Computed values

In$_{2}$GaAl$_{2}$N$_{5}$ (I-4m2) by PET-OMAD-S (machine-learned potential) => elastic constant C44 104.5 GPa, Poisson's ratio (Hill average) 0.296, Vickers hardness (empirical estimate) 11.71 GPa, longitudinal speed of sound in a polycrystal 6.910 km/s, transverse speed of sound in a polycrystal 3.716 km/s, elastic Debye temperature 532.0 K
HfSnSe (P4/nmm) by PBEsol => elastic constant C44 41.43 GPa, Poisson's ratio (Hill average) 0.280, longitudinal speed of sound in a polycrystal 4.298 km/s, transverse speed of sound in a polycrystal 2.375 km/s, elastic Debye temperature 285.5 K